DFT results

YCa4Se5 in I4/m, tetragonal | r2SCAN+rVV10 | Ca 3d projected DOS at the Fermi level (states/eV per Ca atom) 0.28 | Y 4d projected DOS at the Fermi level (states/eV per Y atom) 1.01 | Se 4p projected DOS at the Fermi level (states/eV per Se atom) 0.033
Rh2ScY in Fm-3m, cubic | r²SCAN | Y 4d projected DOS at the Fermi level (states/eV per Y atom) 0.25 | Sc 3d projected DOS at the Fermi level (states/eV per Sc atom) 0.26 | Rh 4d projected DOS at the Fermi level (states/eV per Rh atom) 0.32
Au2Pd5Y in I4/mmm, tetragonal | r²SCAN | Y 4d projected DOS at the Fermi level (states/eV per Y atom) 0.24 | Pd 4d projected DOS at the Fermi level (states/eV per Pd atom) 0.29 | Au 5d projected DOS at the Fermi level (states/eV per Au atom) 0.13
BiCoZr2 in P21/m, monoclinic | r²SCAN | Zr 4d projected DOS at the Fermi level (states/eV per Zr atom) 0.67 | Co 3d projected DOS at the Fermi level (states/eV per Co atom) 0.53 | Bi 6s projected DOS at the Fermi level (states/eV per Bi atom) 0.009 | Bi 6p projected DOS at the Fermi level (states/eV per Bi atom) 0.14
Cu3Mn3S8 in R-3m | r²SCAN | Cu 3d projected DOS at the Fermi level (states/eV per Cu atom) 0.29 | Mn 3d projected DOS at the Fermi level (states/eV per Mn atom) 0.32 | S 3p projected DOS at the Fermi level (states/eV per S atom) 0.31
RhSb2 in Pnnm | r²SCAN | Rh 4d projected DOS at the Fermi level (states/eV per Rh atom) 0.24 | Sb 5s projected DOS at the Fermi level (states/eV per Sb atom) 0.018 | Sb 5p projected DOS at the Fermi level (states/eV per Sb atom) 0.19
NbV2Rh in Ama2 | r²SCAN | Nb 4d projected DOS at the Fermi level (states/eV per Nb atom) 0.39 | V 3d projected DOS at the Fermi level (states/eV per V atom) 0.69 | Rh 4d projected DOS at the Fermi level (states/eV per Rh atom) 0.30
AuBaGe in P-6m2, hexagonal | r²SCAN | Ba 5d projected DOS at the Fermi level (states/eV per Ba atom) 0.60 | Au 5d projected DOS at the Fermi level (states/eV per Au atom) 0.21 | Ge 4s projected DOS at the Fermi level (states/eV per Ge atom) 0.026 | Ge 4p projected DOS at the Fermi level (states/eV per Ge atom) 1.36
InCu5Ba in I-4m2, tetragonal | r²SCAN | Ba 5d projected DOS at the Fermi level (states/eV per Ba atom) 0.63 | Cu 3d projected DOS at the Fermi level (states/eV per Cu atom) 0.076 | In 5s projected DOS at the Fermi level (states/eV per In atom) 0.063 | In 5p projected DOS at the Fermi level (states/eV per In atom) 0.35
InIr2Si2 in I4/mmm, tetragonal | r²SCAN | Ir 5d projected DOS at the Fermi level (states/eV per Ir atom) 0.28 | In 5s projected DOS at the Fermi level (states/eV per In atom) 0.082 | In 5p projected DOS at the Fermi level (states/eV per In atom) 0.26 | Si 3p projected DOS at the Fermi level (states/eV per Si atom) 0.13
SnZn2Ca6 in Immm, orthorhombic | r²SCAN | Ca 3d projected DOS at the Fermi level (states/eV per Ca atom) 0.44 | Zn 3d projected DOS at the Fermi level (states/eV per Zn atom) 0.004 | Sn 5s projected DOS at the Fermi level (states/eV per Sn atom) 0.008 | Sn 5p projected DOS at the Fermi level (states/eV per Sn atom) 0.15
V4IrGaC2 in P-6m2 | r²SCAN | V 3d projected DOS at the Fermi level (states/eV per V atom) 0.81 | Ir 5d projected DOS at the Fermi level (states/eV per Ir atom) 0.54 | Ga 4s projected DOS at the Fermi level (states/eV per Ga atom) 0.002 | Ga 4p projected DOS at the Fermi level (states/eV per Ga atom) 0.11 | C 2p projected DOS at the Fermi level (states/eV per C atom) 0.028